Q: What does HSE give for K₂SeCl₂Br₄ (space group I4/m)?
A: The calculated band gap is 2.81 eV.